Calculated properties

According to ωB97X-D3(BJ), the reaction of Ti(NH2)F3 with NH3 to form Ti(NH2)2F2 and HF in the gas phase has a R_Ti–F (reacting bond in reactant 1) of 1.76 Å, a Ti-F Mayer BO (reacting bond, reactant 1) of 0.95, a Ti Hirshfeld charge (first reactant) of 0.76 e, a d(H–N) of the reacting bond in the second reactant of 1.01 Å and a Mayer bond order of the second reactant's reacting hydrogen–nitrogen bond of 1.00.

According to ωB97X-D3(BJ), the gas-phase protonolysis TS for TiCl3F + HCl → TiCl4 + HF (singlet path) has a Ti···F separation in the bond undergoing cleavage of 1.98 Å, a MBO of the breaking Ti–F bond of 0.52, a H···Cl separation in the bond undergoing cleavage of 1.52 Å, a MBO of the breaking H–Cl bond of 0.51, a forming Ti–Cl bond length of 2.52 Å and a MBO of the forming Ti–Cl bond of 0.62.